DFT-PBEsol predicts that the Zr-Cu-Ga compound ZrCu5Ga (P4/mmm) has a formation energy from the elements of 0.12 eV per atom.
DFT (LDA) predicts that cadmium vanadium oxide (CdV2O6) (Amm2) (remark: doubtful: it includes the strain energy of another functional's geometry) has a formation energy from the elements of -2.26 eV per atom.
mBEEF predicts that copper palladium phosphide (CuPdP) (P4/nmm) (remark: doubtful: it includes the strain energy of another functional's geometry) has a formation energy from the elements of -0.13 eV per atom.
DFT-HSE06 gives In2TaNbO8 (P2) a formation energy from the elements of -2.39 eV per atom.